compound  system  functional  remark  result
subsurface interstitial B under the Ru(10-10) surface  1.4 B atoms/nm², most stable site 2.15 to 4.3 Å deep  rev-vdW-DF2  this method missed its lab check on pure metals  reaction energy ΔE for BH₃(g) → absorbed B + 3/2 H₂(g) (ΔE < 0 exothermic) -0.03 eV; energy relative to adsorbed B 1.32 eV
subsurface interstitial C under the Si-terminated C49-TiSi2(021) surface  axes a < c < b, 1.2 C atoms/nm², most stable site 2.37 to 4.73 Å deep  BEEF-vdW on rescaled rev-vdW-DF2 geometries  the same calculation in rev-vdW-DF2 missed its lab check on pure metals; the real surface would probably be partly covered by its own adatoms  absorption energy (C referenced to gas-phase CH₄ − 2 H₂, negative = exothermic) 3.24 eV; energy relative to adsorbed C 1.87 eV